Calculated properties

An F atom (bonded to Pt of the surface) of the adsorbed product of the step MoF6 → MoF5* + F* on clean Pt(111) surface (areal coverage of 0.94 per square nanometer) was studied in r²SCAN ΔSCF on r²SCAN+rVV10 geometries (remark: its lab check passed, but had no case like this; the program warned about the relaxation's electronic state; the product may have lower forms), where its F 1s core-level binding energy relative to EF (calibrated against one experimental peak) equals 681.30 eV.